| crystal | space group | theory | result | observed |
|---|---|---|---|---|
| half-Heusler ZrCoSn | - | r²SCAN | D$_{calc}$ 7.65 g/cm3; E$_{compound}$ − E$_{competing}$ phases 38 meV/atom; cohesive energy (E$_{coh}$) 4.98 eV per atom; Fermi-level density of states 1.01 per eV per atom | - |
| sulvanite-type Cu$_3$TaS$_4$ | - | r²SCAN | D$_{calc}$ 5.01 g/cm3; E$_{compound}$ − E$_{competing}$ phases -64 meV/atom; cohesive energy (E$_{coh}$) 4.65 eV per atom | - |
| Li10Ni9Ta4O24 | P1 | r²SCAN | D$_{calc}$ 6.54 g/cm3; E$_{compound}$ − E$_{competing}$ phases 31 meV/atom; cohesive energy (E$_{coh}$) 5.47 eV per atom | - |
| tetragonal AgMg$_2$AlTe$_4$ (silver magnesium aluminum telluride) | I$\bar{4}$2m | r2SCAN+rVV10 | D$_{calc}$ 4.53 g/cm3; E$_{compound}$ − E$_{competing}$ phases 6 meV/atom; cohesive energy (E$_{coh}$) 3.28 eV per atom | - |
| rhombohedral Ta$_2$C (tantalum carbide) | R$\bar{3}$m | r²SCAN | D$_{calc}$ 14.87 g/cm3; E$_{compound}$ − E$_{competing}$ phases 170 meV/atom; cohesive energy (E$_{coh}$) 8.37 eV per atom; Fermi-level density of states 0.60 per eV per atom | Ta2C (hexagonal close-packed): density = 15.22 g/cm³ (x-ray); Ta2C (hexagonal): cohesive energy = 8.58 eV per atom (atomization energy from thermochemical data at 298 K) |
| rhombohedral ScTa$_2$C$_3$ (scandium tantalum carbide) | R3m | r²SCAN | D$_{calc}$ 10.48 g/cm3; E$_{compound}$ − E$_{competing}$ phases 189 meV/atom; cohesive energy (E$_{coh}$) 7.78 eV per atom; Fermi-level density of states 0.39 per eV per atom | - |
| pyrochlore Mn$_2$Sc$_2$O$_7$ | - | r²SCAN | D$_{calc}$ 4.72 g/cm3; E$_{compound}$ − E$_{competing}$ phases -25 meV/atom; cohesive energy (E$_{coh}$) 6.00 eV per atom | - |
| rhombohedral CsTbS$_2$ (cesium terbium sulfide) | R$\bar{3}$m | r2SCAN+rVV10 | D$_{calc}$ 5.13 g/cm3; E$_{compound}$ − E$_{competing}$ phases -154 meV/atom | - |